1. a free-standing (111) film of 5 cation layers cut from polar orthorhombic (Pca21) Hf0.5Zr0.5O2, polar axis c, Hf and Zr in alternate planes, with 4 HF taken up on each face per 45 Å² cell: r2SCAN+rVV10 (remark: not checked against measurements) ⟨d_M–O⟩ for μ_4-O at the negative polar surface 2.18 Å, mean Bader charge q_B of oxygen with 4 cation neighbours at the negatively polarised face -1.34 e, mean Bader charge of H2O bound to no cations (at the polarization's negative face) 0.06 e, average bond length of H2O coordinated to 1 cation on the negatively polarized surface 2.14 Å, average Bader charge of H2O coordinated to 1 cation on the negatively polarized surface 0.04 e
2. isolated system of one neutral silicon atom and one neutral zinc atom, lowest-energy electronic solution found, vs. two non-interacting atoms: scalar-relativistic MP2 (remark: not checked against measurements) interaction energy ΔE_int at 1.8 Å 1.138 eV, interaction energy ΔE_int at 2 Å -0.240 eV, interaction energy ΔE_int at 2.2 Å -0.683 eV
3. gas-phase reaction N2H4 → NH2NH + H: r2SCAN-D4//PBE0-D3(BJ) (remark: not checked against measurements) reaction enthalpy Δ_rH at T = 298 K 318.8 kJ/mol
4. SnS-structured monolayer GeSe, biaxial strain of -4%, optimized from a polar starting geometry: HSE06 on r2SCAN+rVV10 geometries (remark: not checked against measurements) theoretical E_g 1.07 eV
5. Ru adatom on the CsCl-type RuSi(211) surface with mixed Ru/Si termination, unreconstructed surface: r2SCAN meta-GGA (remark: not checked against measurements; its lowest form is Ru on Si's site plus Si adatom; may include the magnetism of the slab's underside; uses lower magnetic states in which it wasn't relaxed; this ideal face wouldn't be stable in equilibrium) Vineyard hopping prefactor ν, [01-1] direction 90 THz, absolute value of the imaginary vibrational frequency at the transition state, along [01-1] 0.9 THz
6. low-density a-InGaZnO4 (ρ = 5.24 g/cm³), O atom (neighbours Ga at 1.80 Å (which has 4 O), Zn at 1.93 Å (4 O), Zn at 1.93 Å (4 O); 2.57 Å from the defect) at an O vacancy holding one H (charge +1; as H on metal; the missing O was bonded to 1 Ga and 2 Zn; nearest metals Ga at 1.6 Å, Zn at 2.0 Å, Zn at 2.1 Å, Zn at 3.4 Å and Ga at 3.6 Å): HSE06 ΔSCF on r2SCAN geometries (remark: not checked against measurements; a learned potential made the glass; without the cell's charged background, about 0.2 eV higher per unit of positive charge) O 1s binding energy relative to the average for oxygen in the defect-free film 0.28 eV
7. NiSi2 (Fm-3m), free-standing 0.62 nm thick (111) film, 6 atomic layers, both faces Si-terminated and cut 0.78 Å above the next Ni layer, 300 K, current along [1-21]: r2SCAN meta-GGA (remark: not checked against measurements; a slightly lower magnetic state may exist) conductance per unit width in the ballistic limit 4.95 G₀/nm, ballistic conductance per unit area 0.617 ×10¹⁵ S/m², area-normalized ballistic conductance relative to bulk 1.08, electrical conductivity normalized to the bulk value for the same constant relaxation time 1.02
8. Si(001)-2×1 surface without adsorbates, band of the wag of GeH2 bonded to Ge (one mode per cell) at the reacting site after the step Ge2H6(g) → Ge2H5* + H* (at neighbouring atoms of two dimers in one row (bare Si and bare Si)), slab model with a cell area of 2.4 nm²: DFT (PBEsol) (remark: not checked against measurements; the product may have lower forms; rough, from few k-points) infrared intensity per cell, sum of the two in-plane polarizations 56 km/mol
9. isolated slab with 8 metal-atom layers built from bulk ferroelectric Pca21 ZrO2 in the (011) orientation, polar c axis, 1 O replaced by 2 Cl apiece on each surface per 38 Å² cell, faces labeled by the as-cut polarization: r2SCAN+rVV10 (remark: not checked against measurements; the film left that phase as it relaxed, and what it became depends on the search) average bond length d_avg in cation layer 7 counted from the face on the positive side of the polarization 2.180 Å, average bond length d_avg in cation layer 8 counted from the face on the positive side of the polarization 2.165 Å
10. outdiffusion of carbon at the TaSi2(10-12) surface with Si termination, areal density 1.0 C atoms/nm², from the strongest binding site no more than 2.15 Å below the surface to the strongest one on it: RPBE on rescaled rev-vdW-DF2 geometries (remark: not checked against measurements) zero-point-exclusive overall barrier height 0.52 eV
11. amorphous In-Ga-Zn oxide (In:Ga:Zn = 1:4:1), interstitial H (charge 0; as a hydroxyl; nearest metals Ga at 2.1 Å, Ga at 2.4 Å, Zn at 2.4 Å, Ga at 2.6 Å and Ga at 3.3 Å): r2SCAN meta-GGA (remark: not checked against measurements; a learned potential made the glass; it may ionize in a larger cell; this form is never the stable one in HSE06) overall ESR hyperfine broadening from In, Ga and H nuclei (standard deviation σ) 82.9 mT, standard deviation σ of the entire In, Ga and H hyperfine pattern in ESR after removing the nucleus with the largest contribution 9.6 mT, spin participation ratio (as a fraction of a cell of about 170 atoms) 0.033
12. substitutional B at the Ti site 0.6 Å below the Si/Ti-terminated C54-TiSi2(131) surface, a < b < c setting, B relaxes off-site: BEEF-vdW on rescaled rev-vdW-DF2 geometries (remark: the same calculation in rev-vdW-DF2 missed its lab check on pure metals; metastable, as a structure with a displaced host atom lies over 1 eV lower; reference state: metastable, as the impurity lies lower away from the site) impurity segregation energy, E(this site) − E(same site type 4.6 Å deep) -1.03 eV